Calculated properties

fcc Pd (111) deposited on α-GaGeTe (0001) | r2SCAN+rVV10 (remark: this method failed a lab check: work of separation) | ideal work of separation (W_sep): 1.42 J m-2